Simulation summary

- α-cristobalite SiO2(101) slab bearing 4.9 single silanols (≡Si-OH) per square nanometer of surface, band of the La-O stretch of OH bonded to La (one mode per cell) at the reacting site before the step La-O-H* + HfCl4 → La-O-HfCl3* + HCl (earlier: LaCp3 binds at O-H and loses Cp as CpH, then H2O replaces the grafted group's Cp with OH, releasing CpH (twice)), cell area 1.6 nm²: rev-vdW-DF2 (remark: such values missed their lab check in r2SCAN+rVV10; other bonds also changed, which the equation doesn't show; less sure, as it couples to atoms that were held) vibrational frequency in the harmonic approximation 525 cm⁻¹
- β-Si3N4(0001) with surface densities of 6.0 nm⁻² for NH2 and 6.0 nm⁻² for NH, band of the C-C stretch of CH3 bonded to C (mixed with the rock of CH3 bonded to C; the 2nd highest in wavenumber of 3 such; 2 modes per cell) at the reacting site after the step N-H* + Mo(NtBu)2(NMe2)2 → N-Mo(NtBu)2(NMe2)* + HNMe2, cell area 1.5 nm²: rev-vdW-DF2 (remark: such values missed their lab check in r2SCAN+rVV10; the product may have lower forms) intensity-weighted mean harmonic frequency 893 cm⁻¹
- hafnium oxide (space group Pca21), Mg–N complex (Mg_Hf–N_O), charge +3, at a 3-fold site of O, C1 symmetry, local vibrational mode: the highest of 3: RPBE at r2SCAN's lattice (remark: its lab check passed, but had no case like this) vibrational frequency in the harmonic approximation 1232 cm⁻¹